compound	symmetry	case	method	remark	result
IGZO	P2/m, monoclinic	Mg–Li defect pair (Mg<sub>Zn</sub>–Li<sub>Zn</sub>), Ga and Zn ordered in rows, charge 0, spin 1/2, about C1 symmetry, nucleus: In with 6 O at 2.14 to 2.26 Å, 3.11 Å from the atom with the most spin	HSE06	-	quadrupole coupling eQVzz/h of ¹¹⁵In 209 MHz; field-gradient asymmetry η 0.57; net spin on the atom (in its Voronoi cell) -0.003 electrons; net s spin on the atom (in its PAW sphere) -0.001 electrons; net p spin on the atom (in its PAW sphere) -0.002 electrons
a-GaZnO (Ga:Zn = 1:2)	-	O atom (bonded to 4 Zn; 2.89 Å from the defect) at an O vacancy (charge 0; the missing O was bonded to 1 Ga and 3 Zn; nearest metals Zn at 1.4 Å, Ga at 1.7 Å, Zn at 2.5 Å, Zn at 2.7 Å and Zn at 2.8 Å)	HSE06 on r2SCAN geometries	such values missed their lab check; a learned potential made the glass; the sign means little, as η is near 1	quadrupole coupling C_Q of ¹⁷O 2.82 MHz
solid Ce(C13H28N3)3 (C13H28N3 has SMILES CC(C)N=C([N-]C(C)C)N(C(C)C)C(C)C)	-	crystal of discrete molecules packed in P21/c, 4 f.u. in the primitive cell	r2SCAN-D4//rev-vdW-DF2	the same calculation in rev-vdW-DF2 missed its lab check on differences between like compounds	static sublimation energy (no vibrations) 155.6 kJ/mol; sublimation enthalpy at 298 K (estimated as the static energy minus 2RT) 150.6 kJ/mol; D4 dispersion part of the static sublimation energy 123.3 kJ/mol
the gas-phase protolysis WBr5 + (CH3)3CNH2 → W((CH3)3CNH)Br4 + HBr	-	-	transition-state theory with Eckart tunneling on PW6B95-D3(BJ)//ωB97X-D3(BJ)	the same calculation in ωB97M-V missed its lab check on rates; strong spin-orbit coupling is left out	log10 of the rate constant in cm³ molecule⁻¹ s⁻¹ (100 °C, high-pressure limit) -19.1; log10 of the rate constant in cm³ molecule⁻¹ s⁻¹ (200 °C, high-pressure limit) -18.5; log10 of the rate constant in cm³ molecule⁻¹ s⁻¹ (300 °C, high-pressure limit) -18.0; log10 of the rate constant in cm³ molecule⁻¹ s⁻¹ (400 °C, high-pressure limit) -17.6
a Ge vacancy near the interface of HfO2 on Ge(001)	-	7.5 Å into the Ge from interface 1, the upper (001) face of Ge against HfO2, at a site bonded to 4 Ge, Fermi level at the VBM of Ge, against Ge	HSE06	one site in one model; a nearby site is lower; a lower state of another sort isn't counted; not checked against measurements	formation energy (charge 0) 2.98 eV
zincblende indium phosphide	-	H–S defect pair (H<sub>i</sub>–S<sub>P</sub>), minimum-energy configuration at every charge state	HSE06	the pair may not be bound; it may have changed its form	change in formation energy at -2% biaxial strain in the (001) plane in the most favourable orientation (charge +2, Fermi level at the valence band top) 272 meV
a-InZnO (In:Zn = 1:3)	-	Zn atom (bonded to 4 O; 2.89 Å from the defect) at interstitial H (charge -1; as H on metal; nearest metals Zn at 1.7 Å, In at 1.9 Å, Zn at 2.2 Å, In at 2.5 Å and Zn at 2.9 Å)	LAK on r2SCAN geometries	such values missed their lab check; a learned potential made the glass; usually not the lowest form at this charge; the sign means little, as η is near 1	quadrupole coupling C_Q of ⁶⁷Zn -15.8 MHz
crystalline germanium (Fd-3m) doped to 1.4×10²¹ cm⁻³ with substitutional vanadium (3.12 atomic percent)	-	periodic dopants in the neutral charge state, undoped r2SCAN lattice vectors, spin-orbit effects omitted, bottom of the conduction band taken at L	TASK on r2SCAN geometries	not checked against measurements; the valence band edge is ill-defined	calculated mean energy of the majority-spin impurity band in the gap (above the valence band edge) 0.78 eV; calculated bottom of the majority-spin impurity band in the gap (above the valence band edge) 0.59 eV; calculated top of the majority-spin impurity band in the gap (above the valence band edge) 1.18 eV; filling of the majority-spin impurity band in the gap 0.0 %; share on V of the majority-spin impurity band in the gap 54 %; share on V's neighbors of the majority-spin impurity band in the gap 10 %
bare W(110) slab	-	C atom (bonded to 3 H and C; one of 3 alike) of intact adsorbed NEt3, at a coverage of 0.88/nm²	r2SCAN+rVV10	-	bond length C-H 1.09 Å; bond length C-C 1.52 Å; height above the adsorbate-free surface's top heavy atom 4.4 Å
surface reaction CH<sub>3</sub>C(CH<sub>2</sub>)N_ads → CH<sub>2</sub>C(CH<sub>2</sub>)N_ads + H_ads on NiSi(010) terminated by both Ni and Si atoms (axis convention b < a < c)	-	-	harmonic transition-state theory on optB88-vdW//rev-vdW-DF2	the same calculation in rev-vdW-DF2 missed its lab check on barriers	log10 of the forward rate constant in s⁻¹ (200 °C) 5.4; log10 of the forward rate constant in s⁻¹ (300 °C) 6.6; log10 of the forward rate constant in s⁻¹ (400 °C) 7.5; log10 of the backward rate constant in s⁻¹ (300 °C, per site at unit coverages) 5.6
a-InZnO (In:Zn = 1:1)	-	O atom (bonded to 1 In and 3 Zn; to 1 In and 2 Zn without the defect; 3.19 Å from the defect) at interstitial H (charge +1; as a hydroxyl; nearest metals Zn at 2.5 Å, Zn at 2.6 Å, Zn at 2.6 Å, In at 2.6 Å and In at 2.8 Å)	r2SCAN	such values missed their lab check; a learned potential made the glass; the sign means little, as η is near 1	quadrupole coupling C_Q of ¹⁷O -3.66 MHz; field-gradient asymmetry η 1
gaseous Hf(CF3)(NMe2)3⁻	-	doublet, anion of: tris(dimethylamido)(trifluoromethyl)hafnium	ωB97X-D3(BJ)	the ion is at best metastable	zero-point energy 6.939 eV
Ru(0001) with hcp-site O at one-quarter-monolayer coverage in a (2×2) arrangement	-	band of the symmetric Ru-O stretch of O bonded to Hf and two Ru (one mode per cell) at the reacting site after the step HfCl4 → HfCl3* + Cl*, cell area 1.0 nm²	rev-vdW-DF2	the product may have lower forms	mean length of the stretching bonds 2.207 Å
α-Al<sub>2</sub>O<sub>3</sub>(0001) bearing 15.3 bridging OH per nm² (hydroxylated)	-	reaction O-H* + Ta(NtBu)(NMe2)3 → O-Ta(NtBu)(NMe2)2* + HNMe2 (first ligand exchange), 1.37 nm² supercell	transition-state theory on HSE06-D3(BJ)//r2SCAN+rVV10	r2SCAN+rVV10 missed its lab check on barriers; a lower path may exist	log10 of the rate constant of crossing the barrier in s⁻¹ (from the adsorbed state, 100 °C) 2.4; log10 of the rate constant of crossing the barrier in s⁻¹ (from the adsorbed state, 200 °C) 4.4; log10 of the rate constant of crossing the barrier in s⁻¹ (from the adsorbed state, 300 °C) 5.7; log10 of the rate constant of crossing the barrier in s⁻¹ (from the adsorbed state, 400 °C) 6.6
hafnon (hafnium silicate)	-	vacancy–Al defect pair (v<sub>O</sub>–Al<sub>Si</sub>), charge 0, Cs symmetry, local vibrational mode: the highest of 2, in a phonon gap	HSE06 at r2SCAN's lattice	its lab check passed, but had no case like this	harmonic wavenumber 831 cm-1
copper	Fm-3m, cubic	substitutional Ni-F pair (both on Cu sites), supercell of 108 sites, relaxed pair distance 4.33 Å, unrelaxed 4.37 Å, 1 shared host neighbour	r2SCAN	this method missed its lab check on indium's pairs in Cu and Ag	binding energy (positive if they attract) -0.001 eV